Simulation summary

[rev-vdW-DF2] BN monolayer supported on a polar α-In2Se3-like Ga2Se3 monolayer, √7×√7 on √3×√3 cells, rotated by 11°, the polar layer strained to fit, the polar layer's dipole away from BN, which lies on its sixfold side (remark: not checked against measurements; sensitive to the choice of valence shells): Eb = 15.26 meV/Å², interlayer gap Δz between the interfacial atomic planes = 3.430 Å
[r²SCAN+rVV10] 4-layer stack of GaSe in AbbA CaaC BccB CbbC stacking, stacking written from the bottom layer up, anion sites capitalized (remark: not checked against measurements): binding energy per interface between layers = 15.02 meV/Å², electrostatic potential jump from the vacuum below to the vacuum above = 35.3 mV, out-of-plane polarization P_2D (positive upward) = 0.313 pC/m
[r²SCAN+rVV10] 4 layers of GaS stacked AbbA CaaC AccA CaaC (anion sites in capitals), stacking written from the bottom layer up, anion sites capitalized (remark: not checked against measurements): binding energy per interface between layers = 15.60 meV/Å², electrostatic potential jump from the vacuum below to the vacuum above = 9.8 mV, out-of-plane polarization P_2D (positive upward) = 0.087 pC/m
[r²SCAN+rVV10] ZrSSe/ZrSe2 van der Waals bilayer sliding from AbC AbC to AbC BcA stacking, upper ZrSSe layer with Se facing ZrSe2, S facing vacuum and Zr in between, stacking listed bottom to top, anions in uppercase, layers strained to a common in-plane lattice constant (remark: not checked against measurements): AbC AbC stacking interlayer binding energy = 17.80 meV/Å², Eb for sliding from AbC AbC stacking = 30.88 meV per unit cell, area-normalized sliding barrier from AbC AbC stacking = 2.520 meV/Å², sliding barrier out of AbC BcA stacking = 3.81 meV per unit cell, maximum interlayer shear stress for sliding out of AbC AbC stacking = 470 MPa
[optB86b-vdW] bilayer of GaSe-type GaInS2 (S-Ga-In-S from the bottom) on HfSe2 sliding from AbC AccA to AbC BaaB stacking, stacking listed bottom to top, anions in uppercase, layers strained to a common in-plane lattice constant (remark: not checked against measurements; sensitive to the choice of valence shells): interlayer binding energy (in AbC AccA stacking) = 20.26 meV/Å², sliding barrier per unit cell out of AbC AccA stacking = 19.90 meV per unit cell, area-normalized sliding barrier for sliding away from AbC AccA stacking = 1.655 meV/Å², ΔE_slide out of AbC BaaB stacking = 9.57 meV per unit cell, interlayer shear strength (τ_max) starting from AbC AccA stacking = 347 MPa
[r²SCAN+rVV10] SnSSe (S-Sn-Se from the bottom) on SnS2 bilayer as its top layer slides from the AbC AcB into the AbC BaC stacking, stacking listed bottom to top, anions in uppercase, layers strained to a common in-plane lattice constant (remark: not checked against measurements): work of separation of the AbC BaC stacked bilayer = 15.60 meV/Å², sliding barrier out of AbC BaC stacking = 19.15 meV per unit cell, energy barrier per unit area for interlayer sliding away from AbC BaC stacking = 1.620 meV/Å², sliding barrier out of AbC AcB stacking = 16.05 meV per unit cell, peak shear stress τ_max, sliding from the AbC BaC stacking = 375 MPa
[rev-vdW-DF2] 6-layer stack of BN in Ab Bc Ca Bc Ca Bc stacking, stacking written from the bottom layer up, anion sites capitalized (remark: not checked against measurements; this method probably binds layers somewhat too strongly): binding energy per interface between layers = 21.42 meV/Å²
[optB86b-vdW] 4-layer stack of H-MoTe2 in AbA BcB CbC AcA stacking, stacking written from the bottom layer up, anion sites capitalized (remark: not checked against measurements; sensitive to the choice of valence shells): binding energy per interface between layers = 25.31 meV/Å²
[rev-vdW-DF2] PtSSe/HfS2 van der Waals bilayer sliding from AbC AbC to AbC BcA stacking, upper PtSSe layer with S facing HfS2, Se facing vacuum and Pt in between, stacking listed bottom to top, anions in uppercase, layers strained to a common in-plane lattice constant (remark: not checked against measurements; sensitive to the choice of valence shells): AbC AbC stacking interlayer binding energy = 20.31 meV/Å², Eb for sliding from AbC AbC stacking = 35.66 meV per unit cell, area-normalized sliding barrier from AbC AbC stacking = 3.138 meV/Å², sliding barrier out of AbC BcA stacking = 6.41 meV per unit cell, maximum interlayer shear stress for sliding out of AbC AbC stacking = 650 MPa
[r²SCAN+rVV10] bilayer of GaSe-type GaInS2 (S-Ga-In-S from the bottom) on SnS2 sliding from AbC AbbA to AbC BccB stacking, stacking listed bottom to top, anions in uppercase, layers strained to a common in-plane lattice constant (remark: not checked against measurements): interlayer binding energy (in AbC BccB stacking) = 15.34 meV/Å², ΔEs per unit cell, starting from AbC BccB stacking = 17.06 meV per unit cell, sliding barrier per area (out of AbC BccB stacking) = 1.453 meV/Å², sliding barrier out of AbC AbbA stacking = 15.40 meV per unit cell
[optB86b-vdW] BN monolayer supported on a polar α-In2Se3-like In2Te3 monolayer, √3×√3 on 1×1 cells, rotated by 30°, the polar layer strained to fit, the polar layer's dipole towards BN, which lies on its fourfold side (remark: not checked against measurements; sensitive to the choice of valence shells): Eb = 16.73 meV/Å², interlayer gap Δz between the interfacial atomic planes = 3.570 Å
[optB86b-vdW] 5-layer WS2 film with layer sequence AbA BcB AbA BcB CbC (anion sites in capitals, lettered from the bottom), stacking written from the bottom layer up, anion sites capitalized (remark: not checked against measurements; this method probably binds layers somewhat too strongly): binding energy per interface between layers = 25.18 meV/Å²
[rev-vdW-DF2] a parallel bilayer of Sb2Te3 sliding from AbCaB CaBcA to AbCaB AbCaB stacking, sites lettered from the bottom, anions in capitals (remark: not checked against measurements; sensitive to the choice of valence shells): interlayer binding energy (in AbCaB CaBcA stacking) = 23.47 meV/Å², sliding barrier (out of AbCaB CaBcA stacking) = 63.77 meV per unit cell, sliding barrier per area (out of AbCaB CaBcA stacking) = 4.028 meV/Å², sliding barrier (out of AbCaB AbCaB stacking) = 13.93 meV per unit cell, peak interlayer shear stress (out of AbCaB CaBcA stacking) = 735 MPa
[rev-vdW-DF2] a bilayer of HfSSe (S-Hf-Se from the bottom) on GaSe sliding from AbbA BaC to AbbA CbA stacking, sites lettered from the bottom, anions in capitals, strained to a common lattice (remark: not checked against measurements; sensitive to the choice of valence shells): interlayer binding energy (in AbbA CbA stacking) = 17.21 meV/Å², sliding barrier out of AbbA CbA stacking = 20.91 meV per unit cell, sliding barrier per area (out of AbbA CbA stacking) = 1.738 meV/Å², barrier for layer sliding away from the AbbA BaC registry = 7.52 meV per unit cell, peak interlayer shear stress (out of AbbA CbA stacking) = 358 MPa
[optB86b-vdW] monolayer GaS on a polar monolayer of CuBiP2S6, √3×√3 on 1×1 cells, rotated by 30°, the polar layer strained to fit, the polar layer's dipole towards GaS, which lies on its side with the Cu (remark: not checked against measurements; this method probably binds layers somewhat too strongly): Eb = 20.25 meV/Å²
[r²SCAN+rVV10] 3-layer stack of α-In2Se3-type Ga2Se3 (fourfold side up) in AcBbA BaCcB CbAaC stacking, stacking written from the bottom layer up, anion sites capitalized (remark: not checked against measurements; rough, as the gap is nearly or fully closed): binding energy per interface between layers = 16.70 meV/Å², electrostatic potential jump from the vacuum below to the vacuum above = 2688.0 mV, out-of-plane polarization P_2D (positive upward) = 23.80 pC/m